pristine hexagonal La2O3(0001), Hf atom (bonded to 3 N and 5 C, and to O of the surface) of intact adsorbed HfCp(NMe2)3, coverage 0.83 per nm² | HSE06 ΔSCF on r2SCAN+rVV10 geometries (remark: not checked against measurements; a little less sure, as it converged slowly; less sure for a transition metal in a compound) | Hf 4f7/2 CLS (reference: Hf coordinated to 3 N and 5 C in a free CpHf(NMe2)3 molecule) 0.13 eV